Calculated properties

Calculations on Li7Ge2 (space group Cmmm, no. 65) with DFT (r2SCAN) yield a width of the energy window where the principal components of Re ε differ in sign of 0.44 eV, a CIELAB chroma of 6, a L* of 77, a red–green coordinate a* of -4, a b* color value (+ yellow, − blue) of 4 and a lowest plasma energy ħω_p over all polarisations of 1.21 eV.
With DFT (r2SCAN), we obtain for PtCu4Al2 (space group R-3m, no. 166) a width of the energy window where the principal components of Re ε differ in sign of 0.00 eV, a CIELAB chroma of 29, a L* of 82, a red–green coordinate a* of 9, a b* color value (+ yellow, − blue) of 27 and a lowest plasma energy ħω_p over all polarisations of 7.07 eV.
Calculations on Y2CoTe6 (space group Amm2) with r²SCAN+rVV10 yield a width of the energy window where the principal components of Re ε differ in sign of 1.04 eV, a CIELAB chroma of 8, a L* of 68, a red–green coordinate a* of 7, a b* color value (+ yellow, − blue) of -3 and a lowest plasma energy ħω_p over all polarisations of 0.29 eV.
With DFT (r2SCAN), we obtain for Au2Zn (space group I4/mmm) a width of the energy window where the principal components of Re ε differ in sign of 0.00 eV, a CIELAB chroma of 16, a L* of 91, a red–green coordinate a* of 2, a b* color value (+ yellow, − blue) of 16 and a lowest plasma energy ħω_p over all polarisations of 8.55 eV.
Calculations on BiTaSe2 (space group P-6m2) with r²SCAN+rVV10 yield a width of the energy window where the principal components of Re ε differ in sign of 0.46 eV, a CIELAB chroma of 13, a L* of 65, a red–green coordinate a* of 7, a b* color value (+ yellow, − blue) of -10 and a lowest plasma energy ħω_p over all polarisations of 1.79 eV.
With DFT (r2SCAN), we obtain for Li2NiSi (space group F-43m, no. 216) a width of the energy window where the principal components of Re ε differ in sign of 0.00 eV, a CIELAB chroma of 20, a L* of 82, a red–green coordinate a* of -3, a b* color value (+ yellow, − blue) of 19 and a lowest plasma energy ħω_p over all polarisations of 7.05 eV.
Calculations on BaRu2Ge2 (space group Fddd, no. 70) with DFT (r2SCAN) yield a width of the energy window where the principal components of Re ε differ in sign of 0.00 eV, a CIELAB chroma of 8, a L* of 75, a red–green coordinate a* of -6, a b* color value (+ yellow, − blue) of 6 and a lowest plasma energy ħω_p over all polarisations of 1.26 eV.
With DFT (r2SCAN), we obtain for SrHg3 (space group P63/mmc, no. 194) a width of the energy window where the principal components of Re ε differ in sign of 0.00 eV, a CIELAB chroma of 9, a L* of 77, a red–green coordinate a* of 5, a b* color value (+ yellow, − blue) of -7 and a lowest plasma energy ħω_p over all polarisations of 5.01 eV.